Computed values

Task: estimate the r²SCAN result for the Ba2Hf3O8(31-1) surface (space group C2/m) (terminated by O over O and Hf).
Answer: outward relaxation of surface O atoms relative to the slab center -0.11 Å

Task: estimate the r2SCAN+rVV10 result for the Ba5As3(10-11) surface (space group P6_3/mcm) (terminated by Ba over As).
Answer: outward relaxation of surface Ba atoms relative to the slab center -0.58 Å

Q: What does r2SCAN+rVV10 give for the MgCdTe2(11-20) surface (space group R3m) (terminated by MgCdTe2 over MgCdTe2)?
A: The outward relaxation of surface Te atoms relative to the slab center is 0.22 Å, the outward relaxation of surface Cd atoms relative to the slab center is -0.57 Å and the outward relaxation of surface Mg atoms relative to the slab center is -0.56 Å.

Q: What does r²SCAN give for the CoSn-type FeSn(10-11) surface (terminated by a half-occupied layer of Fe over Sn)?
A: The outward relaxation of surface Fe atoms relative to the slab center is -0.20 Å.

Q: What does r²SCAN give for the Sr5Co2N4(001) surface (space group P4/ncc) (terminated by 4 Sr over 4 N) (remark: The ionisation energy lies outside the usual range, so it may be wrong)?
A: The outward relaxation of surface Sr atoms relative to the slab center is 0.07 Å.

Task: estimate the r2SCAN+rVV10 result for the NiSc7Br12(10-10) surface (space group R-3) (terminated by Br over Br, Br, Sc, Br, Sc, Br, ScBr and NiSc).
Answer: outward relaxation of surface Br atoms relative to the slab center -0.06 Å

Q: What does r²SCAN give for the (10-10) surface of LaSiO3F (space group P-62c) (ending in 2 O over 2 La)?
A: The outward relaxation of surface O atoms relative to the slab center is -0.06 Å.

Task: estimate the r2SCAN+rVV10 result for the B1 PbTe(100) surface (terminated by PbTe over PbTe).
Answer: outward relaxation of surface Pb atoms relative to the slab center -0.21 Å and outward relaxation of surface Te atoms relative to the slab center -0.01 Å

Task: estimate the r²SCAN result for the Ba3Mg7In4(100) surface (space group C2/m) (terminated by Ba over Mg).
Answer: outward relaxation of surface Ba atoms relative to the slab center 0.06 Å

Task: estimate the r²SCAN result for the YScN2(21-34) surface (space group R-3m) (terminated by YScN2 over YScN2).
Answer: outward relaxation of surface N atoms relative to the slab center -0.14 Å, outward relaxation of surface Y atoms relative to the slab center 0.03 Å and outward relaxation of surface Sc atoms relative to the slab center -0.25 Å

Task: estimate the r2SCAN+rVV10 result for the (10-14) surface of GeAs2Se4 (space group R-3m) (ending in Se over As).
Answer: outward relaxation of surface Se atoms relative to the slab center -0.12 Å

Task: estimate the r²SCAN result for the (110) surface of SmZn (space group Pm-3m) (ending in SmZn over SmZn).
Answer: outward relaxation of surface Sm atoms relative to the slab center 0.00 Å and outward relaxation of surface Zn atoms relative to the slab center -0.18 Å

Q: What does r2SCAN+U+rVV10 give for the C14H28CoN2O12(100) surface (space group P-1) (terminated by H over C)?
A: The outward relaxation of surface H atoms relative to the slab center is 0.06 Å.

Task: estimate the r2SCAN+rVV10 result for the (001) surface of ZnC4N6 (space group Pnma) (ending in N (out of C2N) over 2 C (out of C2N) and N).
Answer: outward relaxation of surface N atoms relative to the slab center 0.00 Å

Task: estimate the r2SCAN+rVV10 result for the (001) surface of Ba6Bi3O2 (space group I4/mmm) (ending in Ba over Bi).
Answer: outward relaxation of surface Ba atoms relative to the slab center -0.06 Å

Q: What does r²SCAN give for the CaZnSbF(102) surface (space group P4/nmm) (terminated by ZnF over Sb)?
A: The outward relaxation of surface Zn atoms relative to the slab center is -0.27 Å and the outward relaxation of surface F atoms relative to the slab center is -0.21 Å.

Task: estimate the r²SCAN result for the Ba3Y2O6(001) surface (space group I4/mmm) (terminated by O over Ba).
Answer: outward relaxation of surface O atoms relative to the slab center 0.01 Å

Q: What does r2SCAN+U give for the (111) surface of Ni2FeO2(BO3) (space group Pbam) (ending in FeO (out of FeO2B) over O, OB (out of FeO2B) and Ni2O4)?
A: The outward relaxation of surface O atoms relative to the slab center is 0.02 Å and the outward relaxation of surface Fe atoms relative to the slab center is -0.31 Å.

Q: What does r²SCAN give for the Hg2ZnS3(11-20) surface (space group P3m1) (terminated by Hg2ZnS3 over Hg2ZnS3)?
A: The outward relaxation of surface Hg atoms relative to the slab center is -0.35 Å and the outward relaxation of surface Zn atoms relative to the slab center is -0.73 Å.

Q: What does r²SCAN give for the Y2SiO4S(011) surface (space group Pbcm) (terminated by O over S)?
A: The outward relaxation of surface O atoms relative to the slab center is 0.02 Å.

Q: What does r²SCAN give for the YMg5Rh6(001) surface (space group Cmmm) (terminated by a half-occupied layer of YMg2 over 3 Rh)?
A: The outward relaxation of surface Y atoms relative to the slab center is -0.10 Å and the outward relaxation of surface Mg atoms relative to the slab center is -0.22 Å.

Task: estimate the r²SCAN result for the (10-10) surface of Ca2PtZn6 (space group P-3m1) (ending in CaZn over 2 Zn).
Answer: outward relaxation of surface Ca atoms relative to the slab center 0.03 Å and outward relaxation of surface Zn atoms relative to the slab center -0.45 Å

Q: What does r2SCAN+rVV10 give for the Ba3TiS5(110) surface (space group I4/mcm) (terminated by a half-occupied layer of Ba2S2 over Ba)?
A: The outward relaxation of surface Ba atoms relative to the slab center is -0.38 Å and the outward relaxation of surface S atoms relative to the slab center is 0.02 Å.

Q: What does r²SCAN give for the BaCoN3(001) surface (space group C2/m) (terminated by N over N and Ba)?
A: The outward relaxation of surface N atoms relative to the slab center is 0.01 Å.

Q: What does r²SCAN give for the clinopyroxene MgGeO3(010) surface (space group C2/c) (terminated by 2 O over Mg)?
A: The outward relaxation of surface O atoms relative to the slab center is -0.01 Å.

Task: estimate the r²SCAN result for the YMg2Pt(001) surface (space group Cmcm) (terminated by Mg over YPt).
Answer: outward relaxation of surface Mg atoms relative to the slab center -0.08 Å

Q: What does r²SCAN give for the (0001) surface of Zr6N (space group P-31m) (ending in 3 Zr over N)?
A: The outward relaxation of surface Zr atoms relative to the slab center is -0.03 Å.

Task: estimate the r²SCAN result for the BaIr2In9(10-10) surface (space group P6/mmm) (terminated by a half-occupied layer of BaIn over 2 In).
Answer: outward relaxation of surface In atoms relative to the slab center -0.04 Å and outward relaxation of surface Ba atoms relative to the slab center -0.59 Å

Q: What does r²SCAN give for the CsYP2O7(010) surface (space group P2_1/c) (terminated by O over O, O and O)?
A: The outward relaxation of surface O atoms relative to the slab center is 0.05 Å.

Task: estimate the r²SCAN result for the BaZrGeO5(100) surface (space group C2/c) (terminated by O over O and BaZrGeO).
Answer: outward relaxation of surface O atoms relative to the slab center -0.20 Å

Q: What does r²SCAN give for the Co3CdN(110) surface (space group Pm-3m) (terminated by a half-occupied layer of Co over CoCdN)?
A: The outward relaxation of surface Co atoms relative to the slab center is -0.26 Å.

Task: estimate the r²SCAN result for the ScInS2(10-110) surface (space group R-3m) (terminated by S over ScIn).
Answer: outward relaxation of surface S atoms relative to the slab center -0.10 Å